An In atom (neighbours O at 2.04, 2.13, 2.19, 2.20 and 2.24 Å; nearest metal Ga at 3.13 Å; 2.39 Å from the defect) at an O vacancy (charge +1; the missing O was bonded to 1 In, 1 Ga and 2 Zn; nearest metals Ga at 1.9 Å, Zn at 2.3 Å, In at 2.4 Å, Zn at 2.4 Å and In at 3.6 Å) in glassy InGaZnO₄ was studied in HSE06 on r²SCAN geometries (remark: not checked against measurements; a learned potential made the glass; it may ionize in a larger cell; this method's Ga and In couplings were 30 to 70% too small in two measured radicals; the isotropic part lacks core polarization; this form is never the stable one in HSE06), where its ¹¹⁵In isotropic hyperfine coupling constant equals 177 MHz, its principal value of A(¹¹⁵In) with the smallest magnitude equals 170 MHz, its A_mid(¹¹⁵In) (hyperfine principal value of intermediate magnitude) equals 170 MHz and its ¹¹⁵In hyperfine coupling tensor principal component (largest in magnitude) equals 192 MHz.